First-principles data

According to PBE+D3(BJ), Ca2O (calcium oxide) (R-3m, rhombohedral) (on the lattice of Ca2N) has an average DOS within approximately ±0.2 eV of the Fermi level of 0.466 states/eV per atom, a mean carrier speed at the Fermi energy of 2.836 10⁵ m/s, a direction-averaged Drude plasma frequency of 2.185 eV, a free-carrier plasma energy in the ab plane of 2.298 eV, an intraband plasma frequency ωp (E ∥ c) of 1.939 eV and a direction-averaged ρλ of 36.25 10⁻¹⁶ Ω m².
According to DFT (PBEsol), CdNi3O4 (cadmium nickel oxide) (Pm-3m, cubic) (+0.5% uniaxial strain along [111]) (remark: doubtful) has an average DOS within approximately ±0.2 eV of the Fermi level of 0.845 states/eV per atom, a spin polarization P close to the Fermi level of -13.84 %, a largest atomic spin magnetic moment of 0.440 Bohr magnetons and an E_strained − E_unstrained of 0.058 meV per atom.
According to DFT (PBEsol), Sn2SbNbO6 (Pmm2, orthorhombic) has an average DOS within approximately ±0.2 eV of the Fermi level of 0.242 states/eV per atom.
According to DFT (PBEsol), RbLaCuO3 (rubidium lanthanum copper oxide) (Imm2, orthorhombic) (at 2 GPa) has an average DOS within approximately ±0.2 eV of the Fermi level of 0.152 states/eV per atom.
At the DFT (PBE) level, Cu2AsBr (P3m1, trigonal) (+1.5% uniaxial strain along [11-20]) shows an average DOS within approximately ±0.2 eV of the Fermi level of 0.390 states/eV per atom, a mean carrier speed at the Fermi energy of 4.736 10⁵ m/s, an E_strained − E_unstrained of 0.252 meV per atom and a uniaxial stress σ (positive in tension) of 0.264 GPa.
At the DFT (PBE) level, ScMoGa2 intermetallic (Pmm2, orthorhombic) (+1% biaxial strain in the (001) plane) shows an average DOS within approximately ±0.2 eV of the Fermi level of 0.724 states/eV per atom, a mean carrier speed at the Fermi energy of 3.029 10⁵ m/s, an E_strained − E_unstrained of 1.854 meV per atom and an average in-plane stress (tensile positive) of 1.959 GPa.
According to r2SCAN+rVV10, MoNbSSe3 (P3m1, trigonal) (+2% uniaxial strain along [1-100]) has an average DOS within approximately ±0.2 eV of the Fermi level of 0.444 states/eV per atom.
At the r2SCAN meta-GGA level, LaIr3Si2 (P6/mmm) (-3% biaxial strain in the (0001) plane) (remark: doubtful) shows an average DOS within approximately ±0.2 eV of the Fermi level of 0.336 states/eV per atom.
At the r2SCAN meta-GGA level, W4VN5 (I4/m) (at 4.5 GPa) (remark: doubtful) shows an average DOS within approximately ±0.2 eV of the Fermi level of 0.441 states/eV per atom and a largest atomic spin magnetic moment of 2.035 Bohr magnetons.
According to DFT-LDA, HfTa4C5 (tetratantalum hafnium pentacarbide) (R-3m, rhombohedral) (+1% biaxial strain in the (0001) plane) has an average DOS within approximately ±0.2 eV of the Fermi level of 0.268 states/eV per atom.
At the vdW-DF2 level, TiMoRu3Co3 intermetallic (P4mm, tetragonal) shows an average DOS within approximately ±0.2 eV of the Fermi level of 1.326 states/eV per atom.
At the r2SCAN meta-GGA level, Ru2PtNi intermetallic (P3m1, trigonal) (remark: doubtful: the k-mesh, or the interpolation on it, may be too coarse) shows an average DOS within approximately ±0.2 eV of the Fermi level of 1.204 states/eV per atom.